Calculated properties

Formula, Space group, System, Theory, Remark, Result
AuAg4, No. 87, -, SevenNet-l3i5 (machine-learned potential), -, elastic constant C44 29.29 GPa; Poisson's ratio (Hill) 0.398; isotropic aggregate VP 3.383 km/s; transverse acoustic velocity vT in polycrystalline form 1.393 km/s; Debye temperature from elastic constants 178.8 K
La2Pt2Pd4B, No. 139, -, PET-MAD-S 1.6 (machine-learned potential), -, elastic constant C44 7.67 GPa; Poisson's ratio (Hill) 0.443; isotropic aggregate VP 3.602 km/s; transverse acoustic velocity vT in polycrystalline form 1.153 km/s; Debye temperature from elastic constants 150.5 K
Hf3Ti3CN2, No. 157, -, PET-OMat-S (machine-learned potential), doubtful: the cell is unstable against strain in DFT, elastic constant C44 38.11 GPa; Poisson's ratio (Hill) 0.303; isotropic aggregate VP 5.107 km/s; transverse acoustic velocity vT in polycrystalline form 2.714 km/s; Debye temperature from elastic constants 371.5 K
TiCo5Ge4, No. 123, -, PET-OMat-S (machine-learned potential), -, elastic constant C44 26.74 GPa; Poisson's ratio (Hill) 0.417; isotropic aggregate VP 4.670 km/s; transverse acoustic velocity vT in polycrystalline form 1.766 km/s; Debye temperature from elastic constants 256.0 K
Sn4STe3, No. 160, -, r²SCAN, -, elastic constant C44 16.85 GPa; Poisson's ratio (Hill) 0.235; isotropic aggregate VP 2.425 km/s; transverse acoustic velocity vT in polycrystalline form 1.427 km/s; Debye temperature from elastic constants 148.3 K
YNi3B2, No. 191, lattice parameters set to YRh3B2 values, SevenNet-0 (machine-learned potential), -, elastic constant C44 54.66 GPa; Poisson's ratio (Hill) 0.282; isotropic aggregate VP 5.223 km/s; transverse acoustic velocity vT in polycrystalline form 2.879 km/s; Debye temperature from elastic constants 402.1 K
Mn4Fe3Ni, No. 115, -, MEAM (force field), -, elastic constant C44 67.95 GPa; Poisson's ratio (Hill) 0.357; isotropic aggregate VP 5.298 km/s; transverse acoustic velocity vT in polycrystalline form 2.496 km/s; Debye temperature from elastic constants 365.0 K
HfTi5Ge4, P4/m, -, PET-OMat-S (machine-learned potential), -, elastic constant C44 98.15 GPa; Poisson's ratio (Hill) 0.224; isotropic aggregate VP 5.829 km/s; transverse acoustic velocity vT in polycrystalline form 3.477 km/s; Debye temperature from elastic constants 448.4 K
Co2CuAl3, P3m1, -, SevenNet-0 (machine-learned potential), -, elastic constant C44 28.11 GPa; Poisson's ratio (Hill) 0.358; isotropic aggregate VP 5.492 km/s; transverse acoustic velocity vT in polycrystalline form 2.584 km/s; Debye temperature from elastic constants 363.4 K
CoPd7, Fm-3m, -, PBEsol, -, elastic constant C44 99.05 GPa; highest spin moment of any atom 2.173 μB; Poisson's ratio (Hill) 0.346; isotropic aggregate VP 5.034 km/s; transverse acoustic velocity vT in polycrystalline form 2.445 km/s; Debye temperature from elastic constants 337.9 K
Zn2STe, I-42d, -, PET-MAD-S 1.6+D3(BJ) (machine-learned potential), -, elastic constant C44 39.54 GPa; Poisson's ratio (Hill) 0.300; isotropic aggregate VP 4.372 km/s; transverse acoustic velocity vT in polycrystalline form 2.337 km/s; Debye temperature from elastic constants 272.3 K
SrNiO3, No. 186, -, PET-OMat-S (machine-learned potential), -, elastic constant C44 3.78 GPa; Poisson's ratio (Hill) 0.356